When a (110)-oriented film of ordered W0.5Mo0.5Ge2 (with a thickness of about 9 Å) is calculated with DFT-HSE06, the calculated band gap is 0.00 eV.

When rhombohedral Zr6Mn7 (space group R-3m, No. 166) is calculated with HISS, the calculated band gap is 0.00 eV.

When tetragonal YCo4Sn6 (space group I-42m, No. 121) is calculated with MS-PBEl, the calculated band gap is 0.00 eV.

When the (10-10) surface of MgSc3In2 (space group P-3m1) (12.9 Å film) is calculated with DFT-HSE06, the calculated band gap is 0.00 eV.

We ran HISS on hexagonal Hf6GaP2 (space group P-62m, No. 189) and found that its calculated band gap is 0.00 eV.

We ran HSEsol+SOC on IrRhSn (space group Pnma) and found that its calculated band gap is 0.00 eV.

We ran DFT-PBEsol on Cd3Se2Te (space group Imm2) and found that its calculated band gap is 0.39 eV.

We ran DFT-HSE06 on a (010)-oriented film of Au4CuGa (~11 Å thick ({001} of the parent tetragonal lattice), outermost Au replaced by Ag) and found that its calculated band gap is 0.00 eV.

We ran r2SCAN+D3(BJ)-ATM+SOC on triclinic CsTiSeS2 (space group P-1, No. 2) and found that its calculated band gap is 1.04 eV.

We ran DFT-HSE06 on a (11-20) slab of rhombohedral YHfP2 (space group R-3m, No. 166) (5.7 Å thick layer) and found that its calculated band gap is 0.00 eV.

We ran DFT-HSE06 on a (110) film of MnPd4Cu4 (about 11 Å thick (on the ordered crystal's own axes), with Zn for the outermost Cu) and found that its calculated band gap is 0.00 eV.

We ran DFT-r2SCAN on a (100) slab of tetragonal Zr2Co2Au (space group P4/mbm, No. 127) (3.4 Å thick layer) and found that its calculated band gap is 0.00 eV.

When orthorhombic In3Te (space group Pnma, No. 62) is calculated with DFT-HSE06, the calculated band gap is 0.00 eV.

We ran HSE12 on Hf4Fe4Ir2Rh2Al3In (space group Fmm2) and found that its calculated band gap is 1.35 eV.

We ran HSE06+D3 on triclinic Bi6Se4S2Te3 (space group P-1, No. 2) and found that its calculated band gap is 1.54 eV.

We ran DFT-r2SCAN on monoclinic YScIn2N4 (space group P2_1/m, No. 11) and found that its calculated band gap is 1.60 eV.

We ran DFT-r2SCAN on a (110) slab of orthorhombic AgCu6 (space group Immm, No. 71) (4.2 Å thick layer) and found that its calculated band gap is 0.00 eV.

When a (11-20) slab of hexagonal Hf4C2SiGe (space group P-6m2, No. 187) (4.9 Å thick layer) is calculated with HSE03, the calculated band gap is 0.00 eV.

We ran HISS+SOC on a (100)-oriented film of AuIn3 (~10 Å thick, outermost In replaced by Sn) and found that its calculated band gap is 0.00 eV.

When a (100) slab of tetragonal BaCoNiP2 (space group I-4m2, No. 119) (3.8 Å thick layer) is calculated with DFT-HSE06, the calculated band gap is 0.00 eV.

When a (100)-oriented film of YCo2BGe (thickness ≈ 7 Å, indices referred to the ordered cell) is calculated with optPBE-vdW, the calculated band gap is 0.00 eV.

When rhombohedral ordered Hf0.75Ti0.25Te2 (space group R-3m, No. 166) is calculated with vdW-DF3-opt2, the calculated band gap is 0.00 eV.

In experiments on MoAl2 (phase not stated), the band gap is 0 eV (metallic, no gap). When orthorhombic MoAl2 (space group Cmcm, No. 63) is calculated with DFT-HSE06, the calculated band gap is 0.00 eV.

We ran DFT-HSE06 on Au2Ga2Sn (space group P63/mmc) and found that its calculated band gap is 0.00 eV.